MnCo2Au(110) surface (Pmm2, no. 25) (4.3 Å film) was studied in DFT (PBE), where its density of states N(E) averaged over approximately E_F ± 0.2 eV equals 0.955 states/eV per atom, its spin polarization near the Fermi level equals -70.10 % and its maximum site-projected spin moment equals 3.790 μ_B. Within DFT (PBEsol), MgCePd (P-62m) is found to have a density of states N(E) averaged over approximately E_F ± 0.4 eV of 3.082 states/eV per atom, a spin polarization near the Fermi level of 47.96 % and a maximum site-projected spin moment of 0.621 μ_B. Within DFT (r2SCAN), the (110) surface of NbP (I41md) (7.1 Å film) is found to have a mean distance to the closest neighbouring atom of 2.458 angstrom, an extent of the slab's atomic coordinates along the surface normal of 6.042 angstrom and a shortest interatomic contact of 2.380 angstrom. A Zn-on-Fe substitution (ZnFe) in BaFe2S4 (P63, no. 173) (1 in 8) was studied in DFT (PBEsol), where its calculated gap between the highest occupied and lowest unoccupied levels equals 0.000 eV.